With DFT (r2SCAN), we obtain for tetragonal Ag1 Ge2 Pd1 Sr1 (space group I-4m2, #119) an ε2 at 3 eV excluding the intraband (Drude) term of 11 and an ε2 at 5 eV excluding the intraband (Drude) term of 6.1.

With DFT (r2SCAN), we obtain for Pd5Ga3 (space group Pbam) an ε2 at 0.5 eV excluding the intraband (Drude) term of 58, an ε2 at 0.75 eV excluding the intraband (Drude) term of 63, an ε2 at 1 eV excluding the intraband (Drude) term of 60, an ε2 at 1.25 eV excluding the intraband (Drude) term of 36, an ε2 at 1.5 eV excluding the intraband (Drude) term of 23 and an ε2 at 2 eV excluding the intraband (Drude) term of 19.